Compound & Space group & Case & measured & Functional & Remark & Result \\
\hline
TiNbRu$_{3}$Al & Amm2 & - & - & HISS & - & density of states within about 0.2 eV of the Fermi energy 0.094 states/eV per atom \\
NiAgGaAl & F-43m & in the unit cell of NiCuGaAl & - & PBEsol & - & density of states within about 0.2 eV of the Fermi energy 0.217 states/eV per atom; average electron speed at the Fermi level 11.12 10⁵ m/s; largest local spin magnetic moment μ$_{spin}$ 0.000 μ_B; directionally averaged bare plasma frequency 7.654 eV; direction-averaged ρλ 9.410 10⁻¹⁶ Ω m² \\
LiGaTe$_{2}$ & P3m1 & - & - & r2SCAN+rVV10 & - & density of states within about 0.2 eV of the Fermi energy 0.140 states/eV per atom \\
Nb$_{2}$W$_{2}$C$_{3}$ & Imm2 & - & - & PBEsol & - & density of states within about 0.2 eV of the Fermi energy 0.436 states/eV per atom; G$_{H}$ 187.4 GPa; Hill-averaged Young's modulus 468.5 GPa; Poisson's ratio from the Hill-averaged bulk and shear moduli 0.250; longitudinal wave velocity of the polycrystalline aggregate 6.863 km s⁻¹; S-wave velocity of the polycrystalline material 3.962 km s⁻¹ \\
Ca$_{2}$ZnGa$_{3}$Al$_{4}$ & P-4m2 & - & - & HISS & - & density of states within about 0.2 eV of the Fermi energy 0.145 states/eV per atom \\
TiCu$_{3}$ & Pm-3m & - & - & HSE12s & - & density of states within about 0.2 eV of the Fermi energy 0.562 states/eV per atom; spin polarization around the Fermi energy 31.19 %; largest local spin magnetic moment μ$_{spin}$ 1.588 μ_B \\
NbS$_{2}$ & R-3m & - & - & LDA (VWN) & - & density of states within about 0.2 eV of the Fermi energy 0.633 states/eV per atom; average electron speed at the Fermi level 4.213 10⁵ m/s \\
HfZr$_{2}$TiN$_{4}$ & Pmm2 & - & - & HSE06 & - & density of states within about 0.2 eV of the Fermi energy 0.208 states/eV per atom \\
Cd$_{2}$LaZn$_{3}$ & P6/mmm & - & - & AM05 & - & density of states within about 0.2 eV of the Fermi energy 0.427 states/eV per atom \\
TiMo$_{5}$Si$_{4}$ & P4/mmm & - & - & HSE06 & - & density of states within about 0.2 eV of the Fermi energy 0.541 states/eV per atom \\
Ta$_{2}$WTi & Fm-3m & - & - & LDA (VWN) & - & density of states within about 0.2 eV of the Fermi energy 1.485 states/eV per atom; average electron speed at the Fermi level 4.564 10⁵ m/s \\
RhSn & P6$_{3}$/mmc & - & - & LDA & - & density of states within about 0.2 eV of the Fermi energy 0.359 states/eV per atom \\
Mg$_{2}$NiN$_{2}$ & C2/m & -1.5% (001) biaxial strain & - & PBEsol & - & density of states within about 0.2 eV of the Fermi energy 0.230 states/eV per atom; ΔE vs. the undeformed cell 4.283 meV/atom; average in-plane stress (tensile positive) -3.955 GPa \\
HfTiN & P3m1 & - & - & LDA & - & density of states within about 0.2 eV of the Fermi energy 1.008 states/eV per atom; average electron speed at the Fermi level 2.320 10⁵ m/s \\
Co$_{2}$IrAl$_{3}$ & P4/mmm & - & - & PBEsol & - & density of states within about 0.2 eV of the Fermi energy 0.404 states/eV per atom; spin polarization around the Fermi energy 21.80 %; G$_{H}$ 121.3 GPa; Hill-averaged Young's modulus 305.2 GPa; stiffness matrix element C11 325.7 GPa; stiffness matrix element C12 159.9 GPa \\
NbW2CN2 & Cm & - & - & optB86b-vdW & - & density of states within about 0.2 eV of the Fermi energy 0.312 states/eV per atom \\
SrMoF$_{6}$ & I4/m & uniaxial [110] strain of -1% & - & vdW-DF-C09 & - & density of states within about 0.2 eV of the Fermi energy 0.950 states/eV per atom; spin polarization around the Fermi energy 100 %; largest local spin magnetic moment μ$_{spin}$ 1.616 μ_B \\
MnMoF6 & R-3 & - & - & WC & - & density of states within about 0.2 eV of the Fermi energy 0.789 states/eV per atom; spin polarization around the Fermi energy 100 %; largest local spin magnetic moment μ$_{spin}$ 4.330 μ_B \\
B2 CoFe & Pm-3m & +1.2% biaxial strain in the (110) plane & unstrained CoFe (Pm-3m): ordered moment 2.9 μB (for Fe) & PBEsol & - & density of states within about 0.2 eV of the Fermi energy 0.785 states/eV per atom; average electron speed at the Fermi level 3.713 10⁵ m/s; spin polarization around the Fermi energy -59.73 %; largest local spin magnetic moment μ$_{spin}$ 2.789 μ_B; ΔE vs. the undeformed cell 4.242 meV/atom; average in-plane stress (tensile positive) 5.011 GPa \\
Ti$_{3}$Se & Cmcm & in the unit cell of Ti$_{3}$S & - & r2SCAN & - & density of states within about 0.2 eV of the Fermi energy 0.640 states/eV per atom \\
CaYAgIn & F-43m & - & - & LDA & - & density of states within about 0.2 eV of the Fermi energy 0.580 states/eV per atom; average electron speed at the Fermi level 5.087 10⁵ m/s \\
MgLaNi$_{2}$Bi$_{2}$ & P-3m1 & - & - & HSE06 & - & density of states within about 0.2 eV of the Fermi energy 0.401 states/eV per atom; G$_{H}$ 31.44 GPa; Hill-averaged Young's modulus 83.58 GPa; stiffness matrix element C11 138.2 GPa; stiffness matrix element C12 75.20 GPa; stiffness matrix element C13 51.43 GPa \\
NbO & Pm-3m & - & - & PBEsol & - & density of states within about 0.2 eV of the Fermi energy 0.373 states/eV per atom; directionally averaged bare plasma frequency 5.558 eV; direction-averaged ρλ 10.02 10⁻¹⁶ Ω m² \\
LaYAuZn & P4mm & - & - & HSE06 & - & density of states within about 0.2 eV of the Fermi energy 0.664 states/eV per atom; average electron speed at the Fermi level 3.918 10⁵ m/s; G$_{H}$ 28.49 GPa; Hill-averaged Young's modulus 74.31 GPa; stiffness matrix element C11 96.34 GPa; stiffness matrix element C12 48.22 GPa \\
Ti$_{2}$RuSi$_{2}$ & Immm & +1.6% (001) biaxial strain & - & LDA & - & density of states within about 0.2 eV of the Fermi energy 0.720 states/eV per atom; ΔE vs. the undeformed cell 9.720 meV/atom; average in-plane stress (tensile positive) 6.919 GPa \\
SrAgSi3 & I4mm & +2.4% biaxial strain in the (110) plane, other dimensions held & - & r2SCAN+D3(BJ) & - & density of states within about 0.2 eV of the Fermi energy 0.220 states/eV per atom; ΔE vs. the undeformed cell 12.00 meV/atom; average in-plane stress (tensile positive) 3.916 GPa \\
Y$_{2}$LuInO & P4/mmm & pressure: 15 GPa & - & r2SCAN+rVV10 & - & density of states within about 0.2 eV of the Fermi energy 0.468 states/eV per atom \\
VPt2Se4Te2 & C2/m & - & - & rVV10 & - & density of states within about 0.2 eV of the Fermi energy 0.571 states/eV per atom; spin polarization around the Fermi energy 62.77 %; G$_{H}$ 20.71 GPa; Hill-averaged Young's modulus 54.29 GPa; largest local spin magnetic moment μ$_{spin}$ 1.555 μ_B; Poisson's ratio from the Hill-averaged bulk and shear moduli 0.311 \\
Si3Te4 & R-3m & on the lattice of Ge3Te4 & - & HSE06 & doubtful & density of states within about 0.2 eV of the Fermi energy 0.453 states/eV per atom \\
Hf$_{2}$Ge & I4/mcm & +1.5% shear deformation between [001] and [110] & - & PBEsol & - & density of states within about 0.2 eV of the Fermi energy 0.390 states/eV per atom; ΔE vs. the undeformed cell 1.565 meV/atom; shearing stress 1.776 GPa \\
MoZr2Se3Te3 & Cm & - & - & LDA & not the ground state & density of states within about 0.2 eV of the Fermi energy 0.660 states/eV per atom; spin polarization around the Fermi energy 27.71 %; largest local spin magnetic moment μ$_{spin}$ 0.939 μ_B \\
MgPt$_{4}$ZnSb & P4/mmm & - & - & r2SCAN & - & density of states within about 0.2 eV of the Fermi energy 0.271 states/eV per atom \\